DFT results

PBEsol on HSE06 geometries gives the Si(Hf)-C(O) associate in monoclinic HfO2 (charge +3, spin 1/2, on the O site with 3 Hf at a mean 2.08 Å, about C1 symmetry, nucleus: Hf with 7 O at 2.02 to 2.32 Å, 3.35 Å from the atom with the most spin) (remark: the isotropic part lacks core polarization) an A_iso(¹⁷⁷Hf) of 11.5 MHz and a ¹⁷⁷Hf anisotropic hyperfine parameter b (A∥ = a + 2b) of 0.95 MHz.

optB88-vdW//rev-vdW-DF2 gives the reaction CHCHCHC* → CCHCHC* + H* on Ir(211) (remark: not checked against measurements) a surface reaction energy ΔE, each adsorbate in its own cell of 0.02 eV.